Simulation summary

| compound | space group | system | functional | remark | result |
|---|---|---|---|---|---|
| SrMnO(BO3) | Pnma | (100) face, O-terminated, with B beneath | r2SCAN+U | - | outward displacement of the outermost O atoms relative to the slab centre -0.41 Å |
| CoSc7I12 | R-3 | (10-10) face, I-terminated, with I, I (out of ScI), Sc (out of ScI), I, Sc, I, I, Sc and CoSc beneath | r2SCAN+rVV10 | - | outward displacement of the outermost I atoms relative to the slab centre -0.06 Å |
| Eu3Cu2Zn2P4 | P-3m1 | (0001) face, Zn-terminated, with P beneath | r2SCAN meta-GGA | - | outward displacement of the outermost Zn atoms relative to the slab centre -0.21 Å |
| SmAg2Si2 | I4/mmm | (112) face, Si-terminated, with SmAg2 beneath | r2SCAN meta-GGA | - | outward displacement of the outermost Si atoms relative to the slab centre 0.05 Å |
| Fe5Ga2Si | I4/mmm | (101) face, terminated by a half layer of Fe, with a half layer of Si, a half layer of Fe and Ga beneath | r2SCAN meta-GGA | - | outward displacement of the outermost Fe atoms relative to the slab centre -0.32 Å |
| Mg4TeSe2S | P-4m2 | (114) surface, ending in Mg2Se over TeS | r2SCAN+rVV10 | - | outward displacement of the outermost Mg atoms relative to the slab centre -0.49 Å; outward displacement of the outermost Se atoms relative to the slab centre 0.09 Å |
| NiF3 | R-3 | (0001) face, terminated by a half layer of Ni, with 3 F beneath | r2SCAN+U | The electron affinity lies outside the usual range, so it may be wrong | outward displacement of the outermost Ni atoms relative to the slab centre -1.98 Å |
| HoCoGe2 | Cmcm | (001) face, HoCoGe2-terminated, with HoCoGe2 beneath | r2SCAN meta-GGA | - | outward displacement of the outermost Ho atoms relative to the slab centre -0.25 Å; outward displacement of the outermost Co atoms relative to the slab centre 0.00 Å |
| Ta2AlC MAX phase | P6_3/mmc | (10-10) face, terminated by a half layer of C, with Ta2Al beneath | r2SCAN meta-GGA | - | outward displacement of the outermost C atoms relative to the slab centre -0.09 Å |
| C8H4ClN2OTl | P2_1/c | (011) face, terminated by N (out of ON), with a half layer of C, TlCl, O, O (out of ON) and C beneath | r2SCAN+rVV10 | - | outward displacement of the outermost N atoms relative to the slab centre -0.06 Å |
| ScB4 | P4/mbm | (110) face, terminated by a half layer of Sc2B2, with B beneath | r2SCAN meta-GGA | - | outward displacement of the outermost Sc atoms relative to the slab centre -0.34 Å; outward displacement of the outermost B atoms relative to the slab centre -0.79 Å |
| YZnSn | P6_3/mmc | (10-10) face, terminated by a half layer of Y, with ZnSn beneath | r2SCAN meta-GGA | - | outward displacement of the outermost Y atoms relative to the slab centre -0.38 Å |
| Pr2Ni2Cd | P4/mbm | (201) face, Ni-terminated, with Pr beneath | r2SCAN meta-GGA | - | outward displacement of the outermost Ni atoms relative to the slab centre -0.36 Å |
| Ba2Bi3 | Immm | (001) face, Ba-terminated, with 3 Bi beneath | r2SCAN+rVV10 | - | outward displacement of the outermost Ba atoms relative to the slab centre -0.36 Å |
| Sr3ZnPtO6 | R-3c | (11-20) face, terminated by 2 Sr, with 2 O beneath | r2SCAN meta-GGA | - | outward displacement of the outermost Sr atoms relative to the slab centre -0.21 Å |
| Sm2Ta2O7Cl2 | C2/m | (100) face, terminated by Cl (out of OCl), with Sm, O (out of OCl) and O beneath | r2SCAN meta-GGA | - | outward displacement of the outermost Cl atoms relative to the slab centre -0.15 Å |
| HoNiO3 | Pnma | (100) surface, ending in 2 O over Ho | r2SCAN meta-GGA | - | outward displacement of the outermost O atoms relative to the slab centre -0.17 Å |
| Ti8CN4 | R-3m | (10-11) face, terminated by a half layer of N, with 4 Ti beneath | r2SCAN meta-GGA | - | outward displacement of the outermost N atoms relative to the slab centre -0.20 Å |
| CrRu6Al5 | Cmmm | (010) surface, ending in Ru2Al2 over CrRu2Al | r2SCAN meta-GGA | - | outward displacement of the outermost Ru atoms relative to the slab centre -0.05 Å; outward displacement of the outermost Al atoms relative to the slab centre -0.02 Å |
| RuO3 | P6_322 | (10-12) face, terminated by 2 O, with Ru, 2 O and Ru beneath | r2SCAN meta-GGA | - | outward displacement of the outermost O atoms relative to the slab centre 0.36 Å |
| CaSi2 | I4_1/amd | (101) face, Ca-terminated, with Si beneath | r2SCAN meta-GGA | - | outward displacement of the outermost Ca atoms relative to the slab centre -0.29 Å |
| CoNiAs4 | P2/m | (100) face, terminated by a half layer of Ni, with As beneath | r2SCAN meta-GGA | - | outward displacement of the outermost Ni atoms relative to the slab centre -0.50 Å |
| double perovskite Sr2MnMoO6 | P2_1/c | (010) face, O-terminated, with O beneath | r2SCAN+U | - | outward displacement of the outermost O atoms relative to the slab centre -0.17 Å |
| Li2AlO(BO3) | P2_1/c | (001) face, O-terminated, with B beneath | r2SCAN meta-GGA | - | outward displacement of the outermost O atoms relative to the slab centre -0.42 Å |